Computed values

At the DFT-PBEsol level, MgZn5Se6 (Pmm2) shows a formation energy per atom of -0.75 eV atom⁻¹.

At the DFT-HSE06 level, VRu5 (Cmmm) shows a formation energy per atom of -0.02 eV atom⁻¹.

At the HSEsol level, HfSn3S3Se5 (P3m1) (+0.5% uniaxial strain along [11-20]) shows a calculated energy gap of 1.05 eV.

According to AM05, CaMgSe2 (R-3m) (remark: without LO-TO splitting) has a maximum zone-center phonon frequency (no LO-TO splitting) of 293 cm⁻¹.